{"formula": "Ba5Nd8Mn4O21", "sg": "I4/m", "case": "at 300 K", "xc": "r2SCAN+U", "median mean free path of heat-carrying phonons [nm]": 2.1, "median vg of heat-carrying phonons [km s⁻¹]": 2.1, "median relaxation time of heat-carrying phonons [ps]": 1.2}
{"formula": "Cr3BO6", "sg": "No. 62", "case": "evaluated at temperature T = 300 K", "xc": "r2SCAN+U", "median mean free path of heat-carrying phonons [nm]": 130, "median vg of heat-carrying phonons [km s⁻¹]": 4.8, "median relaxation time of heat-carrying phonons [ps]": 24}
{"formula": "ScAlWO6", "sg": "No. 163", "case": "evaluated at temperature T = 300 K", "xc": "r2SCAN", "median mean free path of heat-carrying phonons [nm]": 40, "median vg of heat-carrying phonons [km s⁻¹]": 3.2, "median relaxation time of heat-carrying phonons [ps]": 8.0}
{"formula": "Sc2SnTe4", "sg": "No. 12", "case": "evaluated at temperature T = 300 K", "xc": "r2SCAN+rVV10", "median mean free path of heat-carrying phonons [nm]": 16, "median vg of heat-carrying phonons [km s⁻¹]": 1.6, "median relaxation time of heat-carrying phonons [ps]": 9.8}